Formula, Space group, Method, Cell volume per atom [Å³/atom]
Zn2Cd2SSe3, "Amm2, no. 38", r2SCAN, 24.8
Nb2CN, "Cmc21, no. 36", r2SCAN, 11.2
ScAuO2, "R-3m, no. 166", r2SCAN, 13.8
Rb2Li2OBr2, I4/mmm, PBEsol, 23.5